DFT results

* Zn3PBrI2 [Pm], substitutional gallium impurity at the zinc site (site 3 of 3), 1-in-12 replacement: RS-DDH theoretical largest energy gap near the Fermi level 1.491 eV, theoretical energy separation between the highest filled and lowest empty states 0.986 eV, total spin magnetic moment of the cell 1 μ_B, largest local magnetic moment (spin contribution) 0.285 μ_B
* Hf4TiN5 [I4/m], (100) surface, 3.5 Å film: MS1 D(E) averaged from about 0.2 eV below to about 0.2 eV above EF 0.468 states/eV per atom